{"formula": "Cu (111), bare", "case": "reaction SiPh(OMe)3 → SiPh(OMe)2* + OMe* (SiPh(OMe)3 = trimethoxy(phenyl)silane), cell footprint 1.48 nm²", "xc": "r2SCAN+rVV10", "Bader partial charge on the reacting Cu atom in the transition-state structure [e]": -0.16, "Bader partial charge on the reacting Si atom in the transition-state structure [e]": 2.46, "Bader partial charge on the reacting O atom in the transition-state structure [e]": -1.17}